First-principles data

crystal, space group, system, functional, remark, surface energy σ [J/m²], measured
SrBiAs, Cmcm, "(001) surface, 4.3 Å film", r2SCAN+D3(BJ)+SOC, doubtful: it includes the strain energy of another functional's geometry, 0.56, -
(110) YAlSi surface, "I4₁md, No. 109", 5.7 Å film, r2SCAN+SOC, doubtful: it includes the strain energy of another functional's geometry, 1.18, -
Hf2TaNbGe2, Immm, "(100) surface, 3.8 Å film", HSE, doubtful: it includes the strain energy of another functional's geometry, 2.47, -
Hf2PtGe2, C2/m, "(010) surface, 8.1 Å film", BEEF-vdW, doubtful: it includes the strain energy of another functional's geometry, 1.77, -
(001) alpha-cristobalite SiO₂ surface, "P4₁2₁2, No. 92", 10.6 Å film, GGA-PBEsol, -, 2.06, "SiO2 (phase not stated): mean surface energy = 0.2577 J/m² (powder, filler surface in air, sum of dispersion and polar components, gravimetric wetting measurement)"
CsCaMnCl6, C2, "(100) surface, 10.4 Å film", PET-OMat-S (machine-learned potential), -, 0.11, -
(110) MgNbZn₂ surface, "P4/mmm, No. 123", 4.1 Å film, GGA-PBEsol, -, 1.39, -
Pt2PdSn6, P-3m1, "(10-10) surface, 15.7 Å film", PET-OMat-S (machine-learned potential), -, 0.59, -
(101̄0) CaCuBi surface, "P6̄2m, No. 189", 6.2 Å film, HSE, doubtful: it includes the strain energy of another functional's geometry, 0.78, -
InAsO4, I41/amd, "(110) surface, 9.7 Å film", r2SCAN+rVV10, doubtful: it includes the strain energy of another functional's geometry, 0.99, -
(100) ScZrSi surface, "P4/nmm, No. 129", 16.0 Å film, MACE-MPA-0 (machine-learned potential), -, 1.51, -
(112̄0) Ti₂Ge surface, "P6₃/mmc, No. 194", 13.4 Å film, LDA, doubtful: it includes the strain energy of another functional's geometry, 2.02, -
(101̄1) TaZn₃ surface, "P6₃/mmc, No. 194", 9.4 Å film, GGA-PBEsol, -, 2.34, -
Tl2Cu2SnSe4, Fmm2, "(110) surface, 12.0 Å film", LDA, doubtful: it includes the strain energy of another functional's geometry, 0.23, -
(112̄0) LaPd₂Ga surface, "R3̄m, No. 166", 13.1 Å film, SevenNet-l3i5 (machine-learned potential), -, 0.82, -
(110) CoNi₃Cu₂ surface, "P4mm, No. 99", 7.0 Å film, LDA, doubtful: it includes the strain energy of another functional's geometry, 2.92, -